With r²SCAN, we obtain for the recoil ejection of F from the surface of slab of Si0.5Ge0.5(100)-(2×1) with each dimer atom capped by a single H and HF subsequently added at an areal density of 3.3 nm⁻² (outermost F atom with 1 F-Si bond to the surface, recoil along the outward surface normal, 1.22 nm² cell, 0 K) (remark: Bader's method divides the host's own bonds unreliably) an average net atomic charge (Bader) per Si atom bonded to it before the recoil is applied of 2.45 e.
With PBEsol on HSE06 geometries, we obtain for an Os(Zr) center in monoclinic zirconium dioxide (P2_1/c, #14) (charge 0, spin 1, about C1 symmetry, nucleus: Os with 6 O at 1.92 to 2.15 Å, part of the defect and with the most spin) (remark: transition-metal guests' couplings missed their lab check; much of the isotropic part may be the PAW potential's error; the PAW potential made test molecules' isotropic parts too large; the orbital term is left out, and may be large; the isotropic part lacks core polarization) an isotropic part of the ¹⁸⁹Os hyperfine tensor of -184 MHz.
With optB88-vdW//rev-vdW-DF2, we obtain for AlI* → Al* + I* bond scission on Al/Co-terminated CoAl (110) pre-covered with 6.6 O nm⁻² (surface cell area 0.91 nm²) (remark: the same calculation in rev-vdW-DF2 missed its lab check on clean surfaces' barriers; any barrier to entering the layer is left out) an apparent activation energy relative to the gas-phase reactant of -2.86 eV.
With harmonic transition-state theory on rev-vdW-DF2, we obtain for the surface reaction Al(CH3)2Cl* + ZrF4* → Al(CH3)2ClF* + ZrF3* on an Al-terminated (110) slab of D0_23 ZrAl3 (remark: this method missed its lab check on barriers; only an estimate, as no saddle converged; further bonds break past the saddle) a lg(k_f/s⁻¹) at 200 °C, site-normalised, unit coverages of -1.3, a lg(k_f/s⁻¹) at 300 °C, site-normalised, unit coverages of 1.3, a lg(k_f/s⁻¹) at 400 °C, site-normalised, unit coverages of 3.1 and a log10 k_b (s⁻¹ per site, unit coverages) at 300 °C of 5.4.